[HISS] orthorhombic Nb5Pb3 (Cmmm): near-Fermi-level density of states (DOS, window half-width ≈ 0.2 eV) = 0.486 states/eV per atom
[LDA] hexagonal Li7Sb (P-6m2), using the Mg7Sb cell parameters: near-Fermi-level density of states (DOS, window half-width ≈ 0.2 eV) = 0.306 states/eV per atom
[HSE06] TiNbAl6 (Cmmm): near-Fermi-level density of states (DOS, window half-width ≈ 0.2 eV) = 0.235 states/eV per atom
[GAM] monoclinic COTa4 (C2/m), using the Ta4CN cell parameters: near-Fermi-level density of states (DOS, window half-width ≈ 0.2 eV) = 0.461 states/eV per atom
[PBEsol] tetragonal CGeSi2 (P-4m2), at p = 10 GPa: near-Fermi-level density of states (DOS, window half-width ≈ 0.2 eV) = 0.226 states/eV per atom, Fermi-surface average of v_F = 5.965 10⁵ m/s, free-carrier plasma energy averaged over all directions = 4.206 eV, in-plane Drude plasma frequency = 4.689 eV, free-carrier plasma energy in the c direction = 3.017 eV, ρ_0λ averaged over transport directions = 18.91 10⁻¹⁶ Ω m²
[HSE06] orthorhombic HfN4TiZr2 (Pmmm): near-Fermi-level density of states (DOS, window half-width ≈ 0.2 eV) = 0.278 states/eV per atom
[AM05] La3Al (Pm-3m): near-Fermi-level density of states (DOS, window half-width ≈ 0.2 eV) = 1.276 states/eV per atom
[LDA] cubic GaHfScZn (F-43m): near-Fermi-level density of states (DOS, window half-width ≈ 0.2 eV) = 0.406 states/eV per atom, Fermi-surface average of v_F = 3.140 10⁵ m/s
[r2SCAN+D3(BJ)] trigonal S2Se4Ti3 (P3m1), -1% equibiaxial strain in (0001): near-Fermi-level density of states (DOS, window half-width ≈ 0.2 eV) = 0.218 states/eV per atom, E_strained − E_unstrained = 2.002 meV/atom, mean biaxial stress (tension positive) = -1.488 GPa
[AM05] Ba2Al7Ge (P-4m2): near-Fermi-level density of states (DOS, window half-width ≈ 0.2 eV) = 0.233 states/eV per atom
[WC] tetragonal Au2BLaZn2 (P4/mmm): near-Fermi-level density of states (DOS, window half-width ≈ 0.2 eV) = 0.621 states/eV per atom
[r2SCAN+rVV10] cubic Pt3V (Pm-3m), -1.5% [001] uniaxial strain: near-Fermi-level density of states (DOS, window half-width ≈ 0.2 eV) = 0.949 states/eV per atom, spin polarisation in the vicinity of the Fermi level = 63.74 %, largest atomic spin magnetic moment = 1.671 Bohr magnetons, E_strained − E_unstrained = 2.650 meV/atom, σ_uniaxial (tensile > 0) = -3.753 GPa; vs measured: unstrained Pt3V (phase not stated): ordered moment 1 μB (for V, 1.7 K, atomically ordered)